Simulation summary

Crystal & Symmetry & Case & Theory & Magnetic moment [Bohr magnetons per atom] \\
\hline
Na$_{4}$Fe$_{3}$ZnF$_{12}$ & Im$\bar{3}$m & - & r²SCAN & 0.6 \\
Mn$_{2}$PBr & Cm & +2% uniaxial strain along [100], other dimensions held & r²SCAN & 0.0 \\